{"compound": "BaGa2O4", "space_group": "Ama2, #40", "system": "temperature: 300", "method": "Boltzmann equation in r2SCAN", "mean lattice thermal conductivity at 300 K by the Boltzmann equation in r2SCAN [W/(m K)]": 1.21}
{"compound": "SmOI", "space_group": "R-3m, #166", "system": "temperature: 300", "method": "Boltzmann equation in r2SCAN+rVV10", "mean lattice thermal conductivity at 300 K by the Boltzmann equation in r2SCAN [W/(m K)]": 8.70, "lattice thermal conductivity in its worst direction at 300 K by the Boltzmann equation in r2SCAN [W/(m K)]": 1.40, "ratio of the lattice thermal conductivity in r2SCAN with dispersion forces at 300 K in the best direction to that in the worst": 8.8, "mean width of the phonons, as a share of their frequency, in r2SCAN with dispersion forces at 300 K [%]": 1.3, "share of the lattice thermal conductivity that is tunnelling between modes at 300 K by the Boltzmann equation in r2SCAN [%]": 1}
{"compound": "SrNiCo2O6", "space_group": "P-31m, #162", "system": "temperature: 300", "method": "Boltzmann equation in r2SCAN+U", "mean lattice thermal conductivity at 300 K by the Boltzmann equation in r2SCAN [W/(m K)]": 34.45}
{"compound": "RbZn2ScS4", "space_group": "P-3m1, #164", "system": "temperature: 300", "method": "Boltzmann equation in r2SCAN", "mean lattice thermal conductivity at 300 K by the Boltzmann equation in r2SCAN [W/(m K)]": 5.95}
{"compound": "PdO2", "space_group": "P-3m1, #164", "system": "temperature: 300", "method": "Boltzmann equation in r2SCAN+rVV10", "mean lattice thermal conductivity at 300 K by the Boltzmann equation in r2SCAN [W/(m K)]": 213.11, "lattice thermal conductivity in its worst direction at 300 K by the Boltzmann equation in r2SCAN [W/(m K)]": 6.35, "share of the lattice thermal conductivity that is tunnelling between modes at 300 K by the Boltzmann equation in r2SCAN [%]": 0.0}
{"compound": "NbS2ICl", "space_group": "P-1", "method": "Boltzmann equation in r2SCAN+rVV10", "mean lattice thermal conductivity at 300 K by the Boltzmann equation in r2SCAN [W/(m K)]": 4.63, "lattice thermal conductivity in its worst direction at 300 K by the Boltzmann equation in r2SCAN [W/(m K)]": 0.99, "share of the lattice thermal conductivity that is tunnelling between modes at 300 K by the Boltzmann equation in r2SCAN [%]": 2}
{"compound": "LiLaOI2", "space_group": "P4/nmm, #129", "system": "temperature: 300", "method": "Boltzmann equation in r2SCAN+D4", "mean lattice thermal conductivity at 300 K by the Boltzmann equation in r2SCAN [W/(m K)]": 2.36}
{"compound": "Li2SmCuAs2", "space_group": "P6_3mc, #186", "system": "temperature: 300", "method": "Boltzmann equation in r2SCAN", "mean lattice thermal conductivity at 300 K by the Boltzmann equation in r2SCAN [W/(m K)]": 4.34, "lattice thermal conductivity in r2SCAN at 300 K in the worst direction [W/(m K)]": 2.41, "ratio of the lattice thermal conductivity in r2SCAN at 300 K in the best direction to that in the worst": 2.2, "mean width of the phonons, as a share of their frequency, in r2SCAN at 300 K [%]": 2.1, "share of the lattice thermal conductivity that is tunnelling between modes at 300 K by the Boltzmann equation in r2SCAN [%]": 2}